Computed values

Formula & Space group & Case & Theory & Remark & Result \\
\hline
tetragonal KNaSmTaO$_{5}$ & P4/nmm & Cd$_{\mathrm{Na}}$ center, 1 out of 4 & r2SCAN+SOC & - & total spin magnetic moment of the cell 20.91 μB; largest local magnetic moment (spin contribution) 5.003 μB; largest orbital moment magnitude on any atom 0.568 μB \\
orthorhombic SiS2 & Ibam & Rh substituting for Si, 6.25% Rh & r2SCAN+rVV10 & - & total spin magnetic moment of the cell 0.999 μB; largest local magnetic moment (spin contribution) 0.471 μB \\
chalcopyrite silver gallium telluride & - & Co$_{\mathrm{Ga}}$ center, 1 out of 8 & AM05 & doubtful: the moment doesn't fit the electron count, so bands are partly filled on this k-mesh & total spin magnetic moment of the cell 2.211 μB; largest local magnetic moment (spin contribution) 1.689 μB \\
CaGe2O5 & P-1 & Re substituting for Ge (site 1 of 3), 1 in 8 & mBEEF & - & total spin magnetic moment of the cell 3 μB; largest local magnetic moment (spin contribution) 2.402 μB \\
monoclinic Ge$_{3}$Si$_{3}$N$_{8}$ & Cc & neutral v$_{\mathrm{Si}}$ center (site 1 of 3), 28-atom simulation cell & LAK & - & total spin magnetic moment of the cell 4 μB; largest local magnetic moment (spin contribution) 0.742 μB \\
tetragonal Li$_{2}$BaGeO$_{4}$ & I$\bar{4}$2m & Ga$_{\mathrm{Ge}}$ center, doped with 25% gallium & TASK & - & total spin magnetic moment of the cell 0.999 μB; largest local magnetic moment (spin contribution) 0.135 μB \\
Cu2NiSnO4 & P2/m & neutral Ni vacancy, 32-atom cell & r²SCAN & - & total spin magnetic moment of the cell 4 μB; largest local magnetic moment (spin contribution) 1.611 μB \\
monoclinic CuGaW$_{2}$O$_{8}$ & C2/c & P$_{\mathrm{O}}$ center (next to 1 Cu and 2 W), 1 out of 32 & PBEsol & - & total spin magnetic moment of the cell 1 μB; largest local magnetic moment (spin contribution) 0.253 μB \\
orthorhombic GaB$_{4}$P$_{5}$ & Imm2 & neutral v$_{\mathrm{P}}$ center (next to 2 B and 2 Ga), 30-atom simulation cell & LDA & doubtful & total spin magnetic moment of the cell 0.464 μB; largest local magnetic moment (spin contribution) 0.031 μB \\
monoclinic tribarium tungstate & P2$_{1}$/c & N$_{\mathrm{O}}$ center (site 1 of 3), doped with 8.33% nitrogen & TASK & - & total spin magnetic moment of the cell 0.999 μB; largest local magnetic moment (spin contribution) 0.624 μB \\
LiMnSb & P4/nmm & neutral Sb vacancy, 24-atom cell & r²SCAN & doubtful & total spin magnetic moment of the cell 0.333 μB; largest local magnetic moment (spin contribution) 4.477 μB \\
trigonal LiRaFeF$_{6}$ & P312 & neutral Ra$_{\mathrm{i}}$ center, 27-atom simulation cell & AM05+U & - & total spin magnetic moment of the cell 13 μB; largest local magnetic moment (spin contribution) 4.080 μB \\
Mg3Cd3S2Se4 & P3m1 & Sb substituting for Cd (next to 3 S and 1 Se), 1 in 12 & PBEsol & doubtful: the moment doesn't fit the electron count, so bands are partly filled on this k-mesh & total spin magnetic moment of the cell 0.778 μB; largest local magnetic moment (spin contribution) 0.246 μB \\
trigonal In$_{4}$Al$_{2}$PAs$_{5}$ & P3m1 & neutral v$_{\mathrm{As}}$ center (site 2 of 5), 36-atom simulation cell & PBEsol & doubtful & total spin magnetic moment of the cell 0.250 μB; largest local magnetic moment (spin contribution) 0.014 μB \\
Cs3Li3As2 & R-3m & neutral Li vacancy, 32-atom cell & HSE06 & - & total spin magnetic moment of the cell 1 μB; largest local magnetic moment (spin contribution) 0.204 μB \\
GeSi4O10 & Cm & N substituting for O (site 3 of 7), 1 in 20 & r²SCAN & - & total spin magnetic moment of the cell 1 μB; largest local magnetic moment (spin contribution) 0.615 μB \\